At the r2SCAN ΔSCF on HSE06 geometries level, a Si atom (bonded to 3 O at 1.61 to 1.67 Å and 1 Si at 2.38 Å; 1.4 Å from the defect's centre; 0.9 Å into the amorphous SiO2 from the interface) at an O vacancy (charge 0; 1.9 Å into the amorphous SiO2 from the interface) in a stack of m-HfO2(001)/a-SiO2 heterostructure (remark: atoms' shifts narrowly missed their lab check; one small model of the interface; the frozen core made Si's shifts 12% too large in test molecules) shows a core-level Si 2p binding-energy shift (relative to the same atom without the defect) of -0.59 eV.
According to HSE06 ΔSCF on r2SCAN geometries, the F-Sc pair (FC–ScSi) in 4H-silicon carbide (space group P6_3mc) (4H polytype, charge 0, on the C site with 4 Si at 1.89 Å and the Si site with 4 C at 1.89 to 1.90 Å, atom: Si with 1 F at 1.64 Å and 3 C at 1.83 to 1.84 Å, 1.6 Å from the defect) (remark: such values missed their lab check; the frozen core may make Si's shifts 10 to 20% too large) has a core-level Si 2p binding-energy shift (relative to the same site in the perfect crystal) of 0.97 eV and a core-level Si 2p binding-energy shift (relative to the mean over Si's sites in the perfect crystal) of 0.95 eV.